Calculated properties

r2SCAN ΔSCF on r2SCAN+rVV10 geometries run on hydroxylated hexagonal La₂O₃(0001) (10.0 OH/nm²), surface O atom (bonded to H and 2 La, and to Zr of the adsorbate; level with the adsorbate-free surface's top heavy atom; one of 2 alike) beside the adsorbed product of the step O-Zr(C5H5)(NMe2)2* + H2O → O-Zr(C5H5)(NMe2)(OH)* + HNMe2 (earlier: ZrCp(NMe2)3 binds at O-H and loses NMe2 as HNMe2), surface concentration Γ = 0.83 nm⁻² (remark: its lab check passed, but had no case like this; one of several forms of this termination; the surface is metastable, as it has a lower form; the product may have lower forms; a little less sure, as it converged slowly) finished: O 1s BE (vs. E_vac of the adsorbate-free surface, one-point calibration to experiment) = 534.47 eV
r2SCAN ΔSCF on r2SCAN+rVV10 geometries run on hydroxylated monoclinic HfO2(001), with 7.6 bridging OH per nm², surface O atom (bonded to 2 Hf, and to Si of the adsorbate; accepting an H bond from O; 0.2 Å below the adsorbate-free surface's top heavy atom) beside intact adsorbed SiF4, coverage 0.95 per nm² (remark: its lab check passed, but had no case like this) finished: O 1s BE (vs. E_vac of the adsorbate-free surface, one-point calibration to experiment) = 536.44 eV, E_B(O 1s) − E_B(substrate O 1s) = 1.14 eV, O 1s core-level shift excluding final-state screening, relative to the same line of the substrate = 0.38 eV, relaxation contribution to the O 1s chemical shift with respect to the substrate peak = 0.76 eV
r2SCAN ΔSCF on r2SCAN+rVV10 geometries run on hydroxylated wurtzite ZnO(10-10) bearing terminal OH, bridging OH and H₂O at 3.0, 3.0 and 3.0 per nm² respectively, surface O atom (bonded to H and Zn, and to B of the adsorbate; donating an H bond to O; level with the adsorbate-free surface's top heavy atom) beside the adsorbed product of the step O-H* + BCl3 → O-BCl2* + HCl, surface concentration Γ = 0.75 nm⁻² (remark: its lab check passed, but had no case like this; the product may have lower forms) finished: O 1s BE (vs. E_vac of the adsorbate-free surface, one-point calibration to experiment) = 537.84 eV, E_B(O 1s) − E_B(substrate O 1s) = 2.88 eV, O 1s core-level shift excluding final-state screening, relative to the same line of the substrate = 1.26 eV, relaxation contribution to the O 1s chemical shift with respect to the substrate peak = 1.62 eV
PBEsol ΔSCF on r2SCAN+rVV10 geometries run on AlN(10-10) with one OH on each surface Al atom and one H on each surface N atom, surface O atom (bonded to H and Al, and to Hf of the adsorbate; accepting an H bond from N, donating an H bond to O; level with the adsorbate-free surface's top heavy atom) beside reacted Hf(NMe2)4 (split into C6H18HfN3 (on O) and C2H7N (with H from the slab, with no bond to the surface)), surface concentration Γ = 1.08 nm⁻² (remark: its lab check passed, but had no case like this; the surface is metastable, as it has a lower form; other products may be lower) finished: O 1s BE (vs. E_vac of the adsorbate-free surface, one-point calibration to experiment) = 536.49 eV
r2SCAN ΔSCF on r2SCAN+rVV10 geometries run on hydroxylated (0001) surface of α-Al₂O₃ with a bridging OH density of 15.3 nm⁻², O atom (in a molecule with no bond to the surface; bonded to P; accepting 2 H bonds from O) of intact adsorbed BuPO3H2, surface concentration Γ = 0.73 nm⁻² (remark: its lab check passed, but had no case like this) finished: O 1s BE (vs. E_vac of the adsorbate-free surface, one-point calibration to experiment) = 535.22 eV, E_B(O 1s) − E_B(substrate O 1s) = 0.98 eV, O 1s core-level shift excluding final-state screening, relative to the same line of the substrate = 0.59 eV, relaxation contribution to the O 1s chemical shift with respect to the substrate peak = 0.39 eV
HSE06 ΔSCF on r2SCAN+rVV10 geometries run on 2×1-reconstructed Si(100) slab with both atoms of every dimer singly F-terminated, O atom (in C2H5O; bonded to C, and to Si of the surface) of reacted Si(OEt)4 (split into C6H15FO3Si (with F from the slab, with no bond to the surface) and C2H5O (on Si)), surface concentration Γ = 0.85 nm⁻² (remark: its lab check passed, but had no case like this; other products may be lower) finished: O 1s BE (vs. E_vac of the adsorbate-free surface, one-point calibration to experiment) = 537.30 eV
PBEsol ΔSCF on r2SCAN+rVV10 geometries run on α-cristobalite SiO₂(101) slab with single (Q3) silanols at a coverage of 4.9 nm⁻², surface O atom (bonded to Si, and to V of the adsorbate; 0.3 Å below the adsorbate-free surface's top heavy atom) beside the adsorbed product of the step O-VO(OiPr)2* + H2O → O-V(OH)2(OiPr)2* (earlier: VO(OiPr)3 binds at O-H and loses OiPr as iPrOH), surface concentration Γ = 0.61 nm⁻² (remark: its lab check passed, but had no case like this; the product may have lower forms) finished: O 1s BE (vs. E_vac of the adsorbate-free surface, one-point calibration to experiment) = 536.95 eV, E_B(O 1s) − E_B(substrate O 1s) = -1.00 eV
r2SCAN ΔSCF on r2SCAN+rVV10 geometries run on bare (010) β-Ga₂O₃, surface O atom (bonded to Ga, and to W of the adsorbate; 0.7 Å above the adsorbate-free surface's top heavy atom) beside reacted WF6 (split into F5W (on Ga and O) and F (on Ga)), surface concentration Γ = 0.73 nm⁻² (remark: its lab check passed, but had no case like this; the surface is metastable, as it has a lower form; other products may be lower) finished: O 1s BE (vs. E_vac of the adsorbate-free surface, one-point calibration to experiment) = 537.39 eV, E_B(O 1s) − E_B(substrate O 1s) = 1.05 eV, O 1s core-level shift excluding final-state screening, relative to the same line of the substrate = 1.22 eV, relaxation contribution to the O 1s chemical shift with respect to the substrate peak = -0.17 eV
r2SCAN ΔSCF on r2SCAN+rVV10 geometries run on clean GaN(10-10) surface, O atom (in O4Ru; bonded to Ru) of reacted RuO4 (split into O3Ru (on Ga and N) and O (on Ga)), surface concentration Γ = 1.01 nm⁻² (remark: its lab check passed, but had no case like this; other products may be lower; less sure, as electrons probably drifted into a level that the hole pulls down) finished: O 1s BE (vs. E_vac of the adsorbate-free surface, one-point calibration to experiment) = 535.35 eV
RPBE ΔSCF on r2SCAN+rVV10 geometries run on clean NiSi(010) slab (Miller indices referred to the Pnma cell with b shortest), O atom (bonded to C; O-C 1.14 Å; one of 3 alike) of intact adsorbed dicobalt hexacarbonyl tert-butylacetylene, surface concentration Γ = 0.44 nm⁻² (remark: its lab check passed, but had no case like this; the thin slab distorts; the surface is metastable, as it has a lower form; partly dissociated, with a bond stretched by over 18%; a bond of the surface opens; a charge-transfer final state, so the main line may lie higher) finished: BE(O 1s) relative to the Fermi edge with single-line experimental calibration = 532.70 eV
HSE06 ΔSCF on r2SCAN+rVV10 geometries run on clean GaAs(110) surface, O atom (bonded to Ru, and to Ga of the surface; one of 2 alike) of intact adsorbed RuO4, surface concentration Γ = 0.74 nm⁻² (remark: its lab check passed, but had no case like this; partly dissociated, with a bond stretched by over 18%; a bond of the surface opens) finished: O 1s BE (vs. E_vac of the adsorbate-free surface, one-point calibration to experiment) = 534.37 eV
r2SCAN ΔSCF on r2SCAN+rVV10 geometries run on pristine Cu(100), O atom (bonded to N, and to Cu of the surface) of intact adsorbed N2O, surface concentration Γ = 0.99 nm⁻² (remark: at best metastable, as a reacted form is lower) finished: BE(O 1s) relative to the Fermi edge with single-line experimental calibration = 530.14 eV
r2SCAN ΔSCF on r2SCAN+rVV10 geometries run on In₂O₃(111) (bixbyite, clean surface), surface O atom (bonded to In, and to Ta of the adsorbate; 1.0 Å above the adsorbate-free surface's top heavy atom) beside reacted TaCl5 (split into Cl4Ta (on In and O) and Cl (on In)), surface concentration Γ = 0.56 nm⁻² (remark: its lab check passed, but had no case like this; other products may be lower) finished: O 1s BE (vs. E_vac of the adsorbate-free surface, one-point calibration to experiment) = 535.64 eV, E_B(O 1s) − E_B(substrate O 1s) = 0.70 eV, O 1s core-level shift excluding final-state screening, relative to the same line of the substrate = 0.44 eV, relaxation contribution to the O 1s chemical shift with respect to the substrate peak = 0.26 eV
HSE06 ΔSCF on r2SCAN+rVV10 geometries run on amorphous InGaZnO₄ surface at a coverage of 6.9 OH per nm², surface O atom (bonded to H, Ga and In, and to Ga of the adsorbate; donating an H bond to O; 2.0 Å below the adsorbate-free surface's top heavy atom) beside the adsorbed product of the step O-H* + O-GaMe2* → (O)2GaMe* + CH4 (earlier: GaMe3 binds at O-H and loses Me as CH4), surface concentration Γ = 0.86 nm⁻² (remark: its lab check passed, but had no case like this; one small patch, and a learned potential made the glass; the surface is metastable, as it has a lower form; the product may have lower forms) finished: O 1s BE (vs. E_vac of the adsorbate-free surface, one-point calibration to experiment) = 536.16 eV, E_B(O 1s) − E_B(substrate O 1s) = 1.62 eV
r2SCAN ΔSCF on r2SCAN+rVV10 geometries run on fluorinated rutile SnO₂(110) surface (4.7 terminal F/nm², 4.7 bridging F/nm²), O atom (in Cl2MoO2; bonded to Mo, and to Sn of the surface) of reacted MoO2Cl2 (turned into Cl2FMoO2 (with F from the slab, on F and Sn)), surface concentration Γ = 0.78 nm⁻² (remark: its lab check passed, but had no case like this; other products may be lower) finished: O 1s BE (vs. E_vac of the adsorbate-free surface, one-point calibration to experiment) = 537.15 eV, E_B(O 1s) − E_B(substrate O 1s) = -1.50 eV, O 1s core-level shift excluding final-state screening, relative to the same line of the substrate = -1.35 eV, relaxation contribution to the O 1s chemical shift with respect to the substrate peak = -0.15 eV
HSE06 ΔSCF on r2SCAN+rVV10 geometries run on Y₂O₃(111) (bixbyite, clean surface), surface O atom (bonded to 3 Y, and to Mo of the adsorbate; 0.1 Å above the adsorbate-free surface's top heavy atom) beside intact adsorbed MoO2Cl2, surface concentration Γ = 0.52 nm⁻² (remark: its lab check passed, but had no case like this; partly dissociated, with a bond stretched by over 18%; at best metastable, as a reacted form is lower) finished: O 1s BE (vs. E_vac of the adsorbate-free surface, one-point calibration to experiment) = 535.90 eV, E_B(O 1s) − E_B(substrate O 1s) = 2.16 eV
PBEsol ΔSCF on r2SCAN+rVV10 geometries run on clean Cu₂O(111) surface, O atom (in C13H17HfO; bonded to C and Hf) of reacted Hf(MeCp)2Me(OMe) (split into C13H17HfO (on O) and CH3 (on Cu)), surface concentration Γ = 0.81 nm⁻² (remark: its lab check passed, but had no case like this; another termination may be more stable; the surface is metastable, as it has a lower form; includes a rearrangement of the slab; other products may be lower; less sure, as electrons probably drifted into a level that the hole pulls down) finished: O 1s BE (vs. E_vac of the adsorbate-free surface, one-point calibration to experiment) = 536.48 eV, E_B(O 1s) − E_B(substrate O 1s) = 0.47 eV
RPBE ΔSCF on r2SCAN+rVV10 geometries run on pristine Rh(111), O atom (in CH2O; bonded to C, and to 2 Rh of the surface) of the adsorbed product of the step OMe* → H2C=O* + H* (earlier: OMe is adsorbed alone), surface concentration Γ = 1.01 nm⁻² (remark: the product may have lower forms) finished: BE(O 1s) relative to the Fermi edge with single-line experimental calibration = 530.56 eV
HSE06 ΔSCF on r2SCAN+rVV10 geometries run on clean (110) face of TiO₂ in the rutile structure, surface O atom (bonded to 2 Ti, and to Si of the adsorbate; 0.1 Å above the adsorbate-free surface's top heavy atom) beside reacted SiMe3Cl (split into C3H9Si (on O) and Cl (on Ti)), surface concentration Γ = 0.87 nm⁻² (remark: its lab check passed, but had no case like this; other products may be lower) finished: O 1s BE (vs. E_vac of the adsorbate-free surface, one-point calibration to experiment) = 536.49 eV, E_B(O 1s) − E_B(substrate O 1s) = 0.34 eV
PBEsol ΔSCF on r2SCAN+rVV10 geometries run on bare C54-TiSi2(001), O atom (bonded to 2 Si and Ti of the surface) of reacted Mo(CO)6 (split into C6MoO5 (on Si and Ti) and O (on Si and Ti)), coverage 0.64 per nm² (remark: its lab check passed, but had no case like this; the thin slab distorts; the surface is metastable, as it has a lower form; other products may be lower) finished: BE(O 1s) relative to the Fermi edge with single-line experimental calibration = 531.55 eV
PBEsol ΔSCF on r2SCAN+rVV10 geometries run on Mo(110), with half a layer of O in threefold hollows (2×1), surface O atom (bonded to H and 2 Mo; donating an H bond to O; 0.5 Å above the adsorbate-free surface's top heavy atom) beside reacted BuPO3H2 (split into C4H10O3P (on Mo) and H (on O)), coverage 0.55 per nm² (remark: its lab check passed, but had no case like this; other products may be lower) finished: BE(O 1s) relative to the Fermi edge with single-line experimental calibration = 531.18 eV
PBEsol ΔSCF on r2SCAN+rVV10 geometries run on hydroxylated monoclinic ZrO2(-111), with 4.5 bridging OH per nm², O atom (in OS; bonded to S, and to Zr of the surface) of reacted SOCl2 (split into OS (on O and Zr), HCl (with H from the slab, on Zr) and Cl (on Zr)), coverage 0.75 per nm² (remark: its lab check passed, but had no case like this; other products may be lower) finished: O 1s BE (vs. E_vac of the adsorbate-free surface, one-point calibration to experiment) = 536.65 eV, E_B(O 1s) − E_B(substrate O 1s) = 1.82 eV